[DFT (r2SCAN)] OSi3Zr5 (P63/mcm, No. 193): volume = 16.8 A^3/atom
[r2SCAN, from the optical spectrum] L21 AlPd2Zr: free-carrier plasma energy = 4.64 eV
[r2SCAN, of the electrons alone, at long wavelengths] IKO3 (Pna21, No. 33): optical refractive index = 1.804, optical birefringence = 0.091 [experiment: IKO3 (triclinic, P1): refractive index 1.832 (single crystal, at 500 nm, greatest principal value)]
[strained cells' stresses (r2SCAN+rVV10)] AgScTe2 (R-3m, No. 166), temperature: 600, bands: hse06, carriers: electrons, doping: 19: longitudinal modulus C_L as entered in AMSET = 85 GPa
[DFT (r2SCAN)] S6YZr3 (C2/m, No. 12): transparency bandwidth above the lowest plasmon energy = 0.49 eV, spectral bandwidth of optical hyperbolicity = 0.72 eV, chroma in the L*a*b* color space = 19, CIELAB lightness = 51, a* = -4, b* value = -19
[linear response in PBEsol] MAX-phase GaNTi2: λ_ep = 0.25
[DFT (r2SCAN)] SbSnTe (P-3m1, No. 164): spectral bandwidth of optical hyperbolicity = 0.00 eV, chroma in the L*a*b* color space = 3, CIELAB lightness = 80, a* = 2, b* value = -2, solar absorptivity of a planar surface = 42 %
[DFT (r2SCAN)] NaSbSe2 (Cc): optical dielectric constant calculated with r2SCAN = 9.38
[r2SCAN+U] NaCo2AuO4 (P-6m2): mass density = 8.15 g/cm^3, energy relative to the most stable decomposition products = 31 meV atom⁻¹
[r2SCAN+rVV10] rocksalt SnTe: spectral bandwidth of optical hyperbolicity = 0.00 eV, chroma in the L*a*b* color space = 7, CIELAB lightness = 89, a* = 7, b* value = 0.00, solar absorptivity of a planar surface = 30 %
[hybrid DFT (HSE06)] B4Li2O7 (I41cd, No. 110): calculated E_g^dir = 8.10 eV [experiment: optical gap 7.3 eV (absorption edge)]
[DFT (r2SCAN)] F5GaSc2Se2 (I-4m2, No. 119): static dielectric constant κ = 11.0
[r2SCAN, averaged at 300 K] CdIn2S4 (I-4, No. 82): average hole effective mass = 1.22 m0 [experiment: CdIn2S4 (Fd-3m): hole mass 0.3 m_e]
[DFT (r2SCAN)] F2HLi3Pd (R-3m, No. 166): formation energy from the elements = -1.94 eV atom⁻¹
[DFT (r2SCAN)] As8Cd5Sb2Si5 (C2, No. 5): mass density = 5.10 g/cm^3, energy relative to the most stable decomposition products = 26 meV atom⁻¹, cohesive energy (E_coh) = 2.98 eV atom⁻¹
[DFT (r2SCAN)] LaH3 (Fm-3m): mass density = 5.45 g/cm^3, energy relative to the most stable decomposition products = -29 meV atom⁻¹, cohesive energy (E_coh) = 3.41 eV atom⁻¹ [experiment: density 5.26 g/cm³]